Calculated properties

PET-OMAD-S (machine-learned potential) gives niobium diphosphide (NbP₂) (C2/m) a bulk modulus of 146 GPa. PBEsol predicts that SnGaSrH (P3m1) (remark: without LO-TO splitting) has a highest zone-center phonon frequency of 1191 cm⁻¹. PBEsol predicts that antifluorite lithium telluride (+1.2% uniaxial strain along [111]) has a lowest optical phonon at the zone centre (negative if imaginary) of 248.7 cm⁻¹, a mean lattice thermal conductivity at 300 K of 7.923 W/(m K), a lattice thermal conductivity across the c axis at 300 K of 7.923 W/(m K), a lattice thermal conductivity along the c axis at 300 K of 7.923 W/(m K) and a mean lattice thermal conductivity at 300 K with a single isotope of each element of 8.542 W/(m K). PBEsol gives alpha-titanium (+1.6% biaxial strain in the (0001) plane) (remark: without LO-TO splitting) a highest zone-center phonon frequency of 207 cm⁻¹.